LAK on r2SCAN geometries run on amorphous InGaZnO_x (In/Ga/Zn molar ratio 1/3/6), Ga atom (neighbours O at 1.82, 1.82, 1.86 and 1.90 Å; nearest metal Zn at 2.93 Å; 6.77 Å from the defect) at an O vacancy holding one H (charge 0; as H on metal; the missing O was bonded to 2 In, 1 Ga and 1 Zn; nearest metals In at 1.9 Å, Zn at 2.0 Å, Ga at 2.6 Å, In at 2.6 Å and Zn at 3.0 Å) (remark: a learned potential made the glass; this form is never the stable one in HSE06) finished: s-like net spin within the atom's PAW radius = 0.002 electrons, p-projected spin density integrated over the atomic PAW sphere = 0.002 electrons, nd↑ − nd↓ in the atom's PAW sphere = 0.000 electrons
r2SCAN run on amorphous Ga-Zn oxide (Ga:Zn = 1:2), Ga atom (neighbours O at 1.81, 1.86, 1.88 and 1.91 Å; nearest metal Zn at 2.84 Å; 4.48 Å from the defect) at an O vacancy (charge +1; the missing O was bonded to 2 Ga and 1 Zn; nearest metals Ga at 1.7 Å, Zn at 1.9 Å, Zn at 2.5 Å, Ga at 3.2 Å and Zn at 3.6 Å) (remark: a learned potential made the glass; this form is never the stable one in HSE06) finished: s-like net spin within the atom's PAW radius = 0.002 electrons, p-projected spin density integrated over the atomic PAW sphere = 0.002 electrons, nd↑ − nd↓ in the atom's PAW sphere = 0.001 electrons